Formula, System, Functional, Remark, ¹⁷O NMR quadrupolar coupling parameter C_Q [MHz]
low-density amorphous InGaZnO4 (5.24 g/cm³), "O atom (bonded to 2 In and 2 Zn; 2.96 Å from the defect) at an O vacancy holding two H (charge 0; as two H on metals; the missing O was bonded to 1 In, 1 Ga and 1 Zn; nearest metals Ga at 1.7 Å, Zn at 2.0 Å, In at 2.6 Å, Zn at 3.0 Å and In at 3.6 Å)", LAK on r2SCAN geometries, such values missed their lab check; a learned potential made the glass; includes a lasting rearrangement of the glass, 3.21
amorphous gallium zinc oxide with an atomic Ga:Zn ratio of 5:1, "O atom (bonded to 3 Ga; 3.73 Å from the defect) at interstitial H (charge -1; as a hydroxyl; nearest metals Zn at 2.3 Å, Ga at 2.3 Å, Ga at 2.4 Å, Ga at 2.7 Å and Ga at 3.0 Å)", LAK on r2SCAN geometries, such values missed their lab check; a learned potential made the glass; metals trap two of the electrons; includes a lasting rearrangement of the glass, 5.01